First-principles data

Ge–H oxidation in Ge(SiH₃)₂(OH)–H (SiGe cluster model) by H₂O₂(aq), 3 extra explicit H2O, [etchant] = 1 M, one-step oxidation, not the lowest path found
functional: r²SCAN-D4/SMD//B3LYP-D4
remark: this method missed its lab check; ωB97M-V's barriers for Ge and SiGe are far above those from measured etch rates
Gibbs energy barrier at 25 °C (largest rise from the reactants or any minimum reached first): 77.3 kJ/mol

W–N bond scission in WO₂(OH)-NHWO₂OH (oxidized W nitride surface cluster) by aqueous H₂O₂ with retention of the O–O bond, microsolvated by 3 extra waters, 1 mol/L etchant, metal binds the entering ligand first
functional: ωB97M-V/SMD//B3LYP-D4
remark: this method missed its lab check; the metal has fewer neighbors than in many solids, so may react far more easily than its film; the metal may hold too few waters; ωB97M-V's barriers on metals are below measured ones; forms with a further bridge, which can be much lower, were left out
Gibbs energy barrier at 25 °C (largest rise from the reactants or any minimum reached first, even off the path): 31.2 kJ/mol
log10 of the Eyring rate per bond in s⁻¹ (25 °C, 1 mol/L of etchant): 7.3

aqueous cleavage of the Si-O bond of Si(OH)2-O in the ring Si(OH)2O(SiH2O)2 (a cluster model of strained SiO2) by F⁻ with NH4⁺, reactants plus 3 explicit H2O, preformed etchant complex conc. 1 M, associative mechanism
functional: ωB97M-V/C-PCM//B3LYP-D4
remark: this method missed its lab check
Gibbs energy barrier at 25 °C (largest rise from the reactants or any minimum reached first): 41.2 kJ/mol
log10 of the Eyring rate per bond in s⁻¹ (25 °C, 1 mol/L of preassociated etchant): 5.6

the aqueous cleavage of the Si-O bond of SiF3-OSi(OH)3 (a cluster model of SiO2) by water (helped by acetic acid), 3 further explicit waters, etchant at 1 mol/L, associative path
functional: ωB97M-V/C-PCM//B3LYP-D4
remark: this method missed its lab check; a lower path may exist
Gibbs energy barrier at 25 °C (largest rise from the reactants or any minimum reached first): 44.5 kJ/mol
log10 of the Eyring rate per bond in s⁻¹ (25 °C, 1 mol/L of etchant): 5.0

the aqueous cleavage of the Ga-O bond of GaCl2(H2O)-OGa(OH)2(H2O) (a cluster model of Ga2O3) by HF2⁻, 3 further explicit waters, etchant at 1 mol/L, a path on which the metal first binds the new group
functional: ωB97M-V/C-PCM//B3LYP-D4
remark: this method missed its lab check; another path, with a much lower barrier, may be taken instead; the metal has fewer neighbors than in many solids, so may react far more easily than its film; the metal may hold too few waters; ωB97M-V's barriers on metals are below measured ones; forms with a further bridge, which can be much lower, were left out
Gibbs energy barrier at 25 °C (largest rise from the reactants or any minimum reached first): 43.7 kJ/mol
log10 of the Eyring rate per bond in s⁻¹ (25 °C, 1 mol/L of etchant): 5.1

Si–N bond scission by aqueous HF/CH3COOH in the SiN_x model cluster Si(NH₂)₂(OH)-NHSiH₃, reactants plus 3 explicit H2O, preformed etchant complex conc. 1 M, associative mechanism
functional: ωB97M-V/SMD//B3LYP-D4
remark: this method missed its lab check; probably overstates the barrier, as another protonated group would leave first; ωB97M-V's Si-N barriers are far below those from measured etch rates
Gibbs energy barrier at 25 °C (largest rise from the reactants or any minimum reached first): 25.8 kJ/mol
log10 of the Eyring rate per bond in s⁻¹ (25 °C, 1 mol/L of preassociated etchant): 8.3

cleavage of the Si–N bond of the silicon nitride cluster model Si(NH₂)₃-NH₂ by H₃PO₄ in aqueous solution, microsolvated with 1 extra H2O, 1 mol·L⁻¹ etchant, associative (via adduct)
functional: PBE0-D3(BJ)/SMD//B3LYP-D4
remark: this method missed its lab check; ωB97M-V's Si-N barriers are far below those from measured etch rates
Gibbs energy barrier at 25 °C (largest rise from the reactants or any minimum reached first): 43.6 kJ/mol
log10 of the Eyring rate per bond in s⁻¹ (25 °C, 1 mol/L of etchant): 5.2

aqueous HF cleaving the Si-Si bond of SiH₂(NH₂)-SiH₃ (silicon-rich nitride, cluster model), 3 additional explicit water molecules, 1 M etchant, associative pathway, not the lowest path found
functional: DLPNO-CCSD(T)/CBS//B3LYP-D4 plus ωB97M-V/SMD solvation
remark: this method missed its lab check; rough, as a constrained structure stands in for a saddle
Gibbs energy barrier at 25 °C (largest rise from the reactants or any minimum reached first): 111.7 kJ/mol

Al-N hydrolysis step in acidic wet etching of AlN (modeled by the AlCl₂(H₂O)-NHAl(OH)₂(H₂O) cluster) with aqueous H₃O⁺, microsolvated by 3 additional H2O, c(etchant) = 1 mol/L, bond hydrolysis
functional: r²SCAN-D4/SMD//B3LYP-D4
remark: this method missed its lab check; the metal has fewer neighbors than in many solids, so may react far more easily than its film; the metal may hold too few waters; ωB97M-V's barriers on metals are below measured ones; forms with a further bridge, which can be much lower, were left out
Gibbs energy barrier at 25 °C (largest rise from the reactants or any minimum reached first): 45.5 kJ/mol
log10 of the Eyring rate per bond in s⁻¹ (25 °C, 1 mol/L of etchant): 4.8

the aqueous cleavage of the Si-N bond of Si(NH2)F2-N(SiH3)2 (a cluster model of silicon nitride) by water (helped by NH3), 3 further explicit waters, etchant at 1 mol/L, an alternative to the lowest path found, associative path
functional: r²SCAN-D4/SMD//B3LYP-D4
remark: this method missed its lab check; ωB97M-V's Si-N barriers are far below those from measured etch rates
Gibbs energy barrier at 25 °C (largest rise from the reactants or any minimum reached first): 37.2 kJ/mol

the aqueous cleavage of the Mo-O bond of MoO2(OH)-OMoO2OH (a cluster model of MoO3) by F⁻, no further explicit waters, etchant at 1 mol/L, a path on which the metal first binds the new group
functional: PBE0-D3(BJ)/SMD//B3LYP-D4
remark: this method missed its lab check; the vibrations don't confirm a saddle; the metal has fewer neighbors than in many solids, so may react far more easily than its film; the metal may hold too few waters; with so few waters the barrier may be far off; ωB97M-V's barriers on metals are below measured ones; forms with a further bridge, which can be much lower, were left out
Gibbs energy barrier at 25 °C (largest rise from the reactants or any minimum reached first): 19.2 kJ/mol
log10 of the Eyring rate per bond in s⁻¹ (25 °C, 1 mol/L of etchant): 9.4

HF₂⁻-mediated Ti–O bond breaking with NH₄⁺ participation in the TiO₂ model compound Ti(OH)₃-OTi(OH)₃ in water, via initial addition of the incoming ligand to the metal, 1 M etchant as a preformed complex, 3 added explicit waters
functional: LC-ωPBE-D3(BJ)/SMD//B3LYP-D4
remark: this method missed its lab check; B3LYP-D4 and ωB97M-V disagree, so the saddle may be misplaced; the metal has fewer neighbors than in many solids, so may react far more easily than its film; the metal may hold too few waters; ωB97M-V's barriers on metals are below measured ones; forms with a further bridge, which can be much lower, were left out
Gibbs energy barrier at 25 °C (largest rise from the reactants or any minimum reached first): 44.5 kJ/mol
log10 of the Eyring rate per bond in s⁻¹ (25 °C, 1 mol/L of preassociated etchant): 5.0